| compound | space group | system | method | remark | result |
|---|---|---|---|---|---|
| wurtzite GaN | P63mc | Cd on Ga's site next to a vacancy of Ga, net spin 2 μB at charge +2 and 1 μB at charge +1 | DD-r2SCAN | the same atoms are lower as another defect; from an extrapolated curve; such barriers missed their lab check, and real ones can be far lower | classical capture barrier from the configuration-coordinate curves (electron capture at charge +2) 2.17 eV; classical capture barrier from the configuration-coordinate curves (hole capture at charge +1) 0.00 eV |
| hexagonal La2O3 | - | Fe-on-La substitution (Fe_La), spin magnetic moments of 4 and 3 μB in charge states -1 and -2, respectively | r²SCAN | it has rearranged away from the named sites; a real capture probably passes through an excited state; one vibration describes it poorly; from an extrapolated curve; such barriers missed their lab check, and real ones can be far lower | classical capture barrier from the configuration-coordinate curves (electron capture at charge -1) 0.17 eV; Marcus capture barrier (electron capture at charge -1) 0.10 eV |
| monoclinic ZrO2 | P21/c | Ag on Zr's site, net spin 0 μB at charge +1 and 1 μB at charge 0 | r²SCAN | the same atoms are lower as another defect; the spin is unsure; one charge is never the lowest (negative U); the carrier changes its orbital on the way; one vibration describes it poorly; from an extrapolated curve; such barriers missed their lab check, and real ones can be far lower | classical capture barrier from the configuration-coordinate curves (electron capture at charge +1) 0.11 eV; Marcus capture barrier (electron capture at charge +1) 0.14 eV |
| anatase (TiO2) | - | N-on-O substitution (N_O), total magnetic moment 1 μB for q = +2 and 0 μB for q = +1, metastable configuration at q = +1 | HSE06 | one charge is never the lowest (negative U); it has rearranged away from the named sites; a lower electronic state was found; one vibration describes it poorly; the host also self-traps holes; such barriers missed their lab check, and real ones can be far lower | classical capture barrier from the configuration-coordinate curves (hole capture at charge +1) 0.76 eV; Marcus capture barrier (hole capture at charge +1) 0.45 eV |
| ordered Hf0.5Zr0.5O2 | #7 | Y-H pair (Y_Zr–H_i), spin magnetic moments of 0 and 1 μB in charge states 0 and -1, respectively | DD-r2SCAN | one charge is never the lowest (negative U); from an extrapolated curve; such barriers missed their lab check, and real ones can be far lower | classical capture barrier from the configuration-coordinate curves (electron capture at charge 0) 0.07 eV; Marcus capture barrier (electron capture at charge 0) 0.09 eV |
| α-Al2O3 | R-3c | Co on Al's site, net spin 3 μB at charge -1 and 2 μB at charge -2 | DD-r2SCAN | such barriers missed their lab check, and real ones can be far lower | classical capture barrier from the configuration-coordinate curves (electron capture at charge -1) 0.19 eV; Marcus capture barrier (electron capture at charge -1) 0.17 eV |
| monoclinic Ga2O3 | - | N-H pair (N_O–H_i), on O bonded to 3 Ga at 1.87 Å on average, magnetization 1 μB per cell at charge +1 and 0 μB per cell at charge 0, not the lowest-energy form at charge 0 | HSE06 | one charge is never the lowest (negative U); the host also self-traps holes; such barriers missed their lab check, and real ones can be far lower | classical capture barrier from the configuration-coordinate curves (hole capture at charge 0) 0.60 eV; Marcus capture barrier (hole capture at charge 0) 0.51 eV |
| diamond cubic Si | #227 | Au-Li pair (Au_Si–Li_i), spin magnetic moments of 1 and 0 μB in charge states -1 and -2, respectively | DD-r2SCAN | the carrier changes its orbital on the way; such barriers missed their lab check, and real ones can be far lower | classical capture barrier from the configuration-coordinate curves (electron capture at charge -1) 0.01 eV; Marcus capture barrier (electron capture at charge -1) 0.01 eV |
| 4H-SiC | - | vacancy-F pair (V_Si–F_i), at the k site of Si, total magnetic moment 2 μ_B for q = -1 and 1 μ_B for q = -2 | r²SCAN | the spin is unsure; the carrier changes its orbital on the way; from an extrapolated curve; such barriers missed their lab check, and real ones can be far lower | classical capture barrier from the configuration-coordinate curves (electron capture at charge -1) 0.01 eV |
| bixbyite In2O3 | Ia-3 | N on O's site next to interstitial H, net spin 1 μB at charge +3 and 0 μB at charge +2, in a metastable form at charge +2 | HSE06 | it has rearranged away from the named sites; one charge is never the lowest (negative U); a lower electronic state was found; the pair isn't bound at some charges; the host also self-traps holes; such barriers missed their lab check, and real ones can be far lower | classical capture barrier from the configuration-coordinate curves (hole capture at charge +2) 0.00 eV; Marcus capture barrier (hole capture at charge +2) 0.00 eV |
| monoclinic HfO2 | #14 | Fe interstitial (Fe_i), spin magnetic moments of 3 and 2 μB in charge states +1 and 0, respectively | HISS | one vibration describes it poorly; from an extrapolated curve; such barriers missed their lab check, and real ones can be far lower | classical capture barrier from the configuration-coordinate curves (electron capture at charge +1) 0.01 eV; Marcus capture barrier (electron capture at charge +1) 0.01 eV |